Computed values

formula  symmetry  case  theory  remark  result
monoclinic ZrO2  P21/c  Si on Zr's site, charge +1, spin 1/2, about C1 symmetry, nucleus: Zr with 7 O at 2.04 to 2.30 Å, 3.51 Å from the atom with the most spin  r²SCAN on HSE06 geometries  -  quadrupole interaction constant eQV_zz/h for zirconium-91 -25.3 MHz; Voronoi spin population of the atom -0.001 electrons
ruthenium metal (Ru)  P6_3/mmc, No. 194  kink in the alternating A- and B-type close-packed steps on the (0001) surface, unreconstructed, from vicinal (-1 3 -2 18), kink spacing 6.7 Å, terrace width 8.4 Å, averaged over A and B steps and over Ru atoms with coordination number 9 (cutoff 3.15 Å)  PBEsol  -  displacement u_⊥ from the bulk lattice site (normal to the vicinal plane, positive outwards) -0.08 Å; average relative bond-length change Δd/d_bulk -1.4 %; ε_d − E_F (occupied states only) -2.84 eV
cyclo[CCHCHCHCH]* on Al-terminated Al3Ta(110)  -  -  r²SCAN+rVV10//rev-vdW-DF2  the same calculation in rev-vdW-DF2 missed its lab check  ΔE_form (ref. CH4(g) and H2(g)) 6.59 eV
gas-phase dissociative attachment (e + (CF3)2CHOH → CF3⁻ + CF3CHOH)  -  parent molecule: hexafluoroisopropanol  PBE0-D3(BJ)//ωB97X-D3(BJ)  not checked against measurements  thermochemical threshold E_th(0 K) 2.07 eV
a-InGaZnO4 with an OH site density of 6.9 sites/nm²  -  reaction HfCl4 → HfCl3* + Cl* at a full inhibitor layer of aniline (bound by aniline + OH* → C6H6N* + H2O; 4.3 per nm²), less one molecule per cell,, simulation cell cross-section 1.16 nm²  HSE06-D3(BJ)//r²SCAN+rVV10  not checked against measurements; one patch of a glass that a learned potential made; the slab has a lower form  ΔE, separated reactants → adsorbed products -1.31 eV
tungstenite (tungsten disulphide)  P6_3/mmc, No. 194  Mn dopant on a W site  HSE06  this charge state isn't settled  nearest-neighbour Mn–S distance, charge state -2 2.29 Å; Δr(Mn) from the lattice site, q = -2 0.24 Å
gaseous CMe2  -  name: dimethylcarbon  ωB97M-V without VV10//ωB97X-D3(BJ)  a ground state's spin is unsure  molecular dipole moment 2.13 D
H-passivated Si(100)-2×1 with each dimer atom bonded to one H  -  reaction Hf(MeCp)2Me2 → Hf(MeCp)2Me* + Me* (opening one of the surface's Si-Si bonds; Hf(MeCp)2Me2 = dimethylbis(methylcyclopentadienyl)hafnium), simulation cell cross-section 1.18 nm²  optB88-vdW//r²SCAN+rVV10  not checked against measurements; a structure isn't fully relaxed  ΔE, separated reactants → adsorbed products -0.59 eV
amorphous phase of In-Ga-Zn-O with 1:2:1 cation stoichiometry  -  O atom (bonded to 2 In and 1 Ga; 2.68 Å from the defect) at interstitial H (charge -1; as a hydroxyl; nearest metals Zn at 2.3 Å, Zn at 2.4 Å, Ga at 2.5 Å, In at 2.7 Å and In at 3.0 Å)  LAK on r²SCAN geometries  such values missed their lab check; a learned potential made the glass; metals trap two of the electrons, and in HSE06 such forms are almost never as stable as charge +1  ¹⁷O quadrupolar coupling constant C_Q 4.09 MHz
(-201)-cut slab of θ-Al2O3 (C2/m) with 2 cationic layers and vacuum on both sides  -  clean slab, indexed to a 11.8 × 2.9 × 5.6 Å bulk cell  one-shot HSE06 on r²SCAN+rVV10 orbitals and geometries  not checked against measurements  energy of the crystal that it was cut from relative to the bulk α (corundum, R-3c) phase 45.1 meV per cation
the gas-phase dissociative ionization e⁻ + Si(CH2Ph)F3 → Si(CH2Ph)F2⁺ (rearranged) + F + 2 e⁻  -  -  B2GP-PLYP-D3(BJ)//ωB97X-D3(BJ)  not checked against measurements  thermochemical threshold E_th(0 K) 13.76 eV
bond scission step SiHN(C(CH3)(NCH(CH3)2))(CH(CH3)2)(a) → SiN(C(CH3)(NCH(CH3)2))(CH(CH3)2)(a) + H(a) on the Cu(111) facet  -  -  optB88-vdW//rev-vdW-DF2  the same calculation in rev-vdW-DF2 missed its lab check  activation energy (E_a) relative to the adsorbed reactant state 0.35 eV
a free-standing (110) film of 8 cation layers cut from rutile (P42/mnm) TiO2  -  bare  r²SCAN+rVV10  not checked against measurements  mean interplanar spacing of cation planes 1 and 2 over both film surfaces, indexed from each surface inwards 3.253 Å; mean interplanar spacing of cation planes 2 and 3 over both film surfaces, indexed from each surface inwards 3.318 Å; mean interplanar spacing of cation planes 3 and 4 over both film surfaces, indexed from each surface inwards 3.233 Å; mean interplanar spacing of cation planes 4 and 5 over both film surfaces, indexed from each surface inwards 3.294 Å
reaction MoO2F2(g) + SiH(CH3)3(g) → Mo(s) + SiF2(g) + 2 CO(g) + 7/2 H2(g) + CH3(g)  -  -  optB88-vdW//rev-vdW-DF2  this method missed its lab check, putting depositions too far uphill  electronic energy change of the reaction, ΔE 6.59 eV; free energy change of the reaction at 200 °C, 1 bar of each gas 2.30 eV; free energy change of the reaction at 300 °C, 1 bar of each gas 1.57 eV; free energy change of the reaction at 400 °C, 1 bar of each gas 0.84 eV
the transition state of the gas-phase ligand exchange Ga(CH3)3 + TiCl4 → Ga(CH3)2Cl + Ti(CH3)Cl3  -  singlet path, step 1 of 2  ωB97X-D3(BJ)  -  absolute value of the imaginary frequency 25 cm⁻¹; length of the additional Ga-Ti bond between the two reactants 2.68 Å; Mayer bond order of the extra gallium–titanium bond connecting the two reactant fragments 0.23; length of the additional C-Ti bond between the two reactants 2.66 Å; Mayer bond order of the extra carbon–titanium bond connecting the two reactant fragments 0.33; total Hirshfeld charge of the reactant 1 fragment 0.12 e
the reaction Ru(cyclo[CCHCHCHCHCH])(chd)* → Ru(chd)* + cyclo[CCHCHCHCHCH]* on Al-terminated RuAl(100)  -  chd: 1,3-cyclohexadiene  rev-vdW-DF2  the saddle has no imaginary mode on a rigid slab  stretched Ru-C bond length in the TS geometry (bond breaking) 3.34 Å; net atomic Bader charges summed over the adsorbate in the transition state -3.02 e; zero-point energy contribution to the forward activation barrier -0.09 eV